{"formula": "monoclinic ZrO2", "case": "substitutional gallium on the zirconium site, net charge -1 e", "xc": "r2SCAN", "minimum gallium–oxygen separation r_min [Å]": 1.93, "Ga–O stretching force constant for the nearest O atom [eV/Å²]": 6.0, "interatomic distance r_Ga–O (2nd nearest O) [Å]": 1.99, "Ga–O stretching force constant for the 2nd nearest O atom [eV/Å²]": 2.8, "interatomic distance r(Ga–O) to the 3rd closest O atom [Å]": 2.05, "spring constant for stretching between gallium and the 3rd closest oxygen atom [eV/Å²]": 1.6}
{"formula": "MgO", "sg": "Fm-3m", "case": "Ga on Mg's site, charge +1", "xc": "PBEsol", "separation between the gallium atom and each of its 6 nearest oxygen atoms [Å]": 2.03, "Ga–O bond-stretching stiffness for each of the 6 O atoms closest to Ga [eV/Å²]": 2.1}
{"formula": "alpha-Al2O3", "sg": "R-3c", "case": "Ga on Al's site, neutral", "xc": "HSE06", "separation between the gallium atom and each of its 3 nearest oxygen atoms [Å]": 1.89, "Ga–O bond-stretching stiffness for each of the 3 O atoms closest to Ga [eV/Å²]": 8.7, "interatomic distance r between Ga and its 4th–6th closest O atoms [Å]": 2.05, "Ga–O stretching force constant for the 4th to 6th nearest O atoms [eV/Å²]": 1.9}